Calculated properties

Compound, Space group, Theory, Remark, Formation energy [eV per atom]
La₄Pd₂Ag₅, P2/m, HSE06, doubtful: it includes the strain energy of another functional's geometry, -0.47
Ir₄YBiO₁₂, C2/m, PBEsol, doubtful, -1.22
ordered TiSbTe₀.₇₅Se₀.₂₅, C2, SCAN+rVV10, doubtful: it includes the strain energy of another functional's geometry, -0.61
Nb2Co2GaSb, I-42d, PBEsol, -, -0.44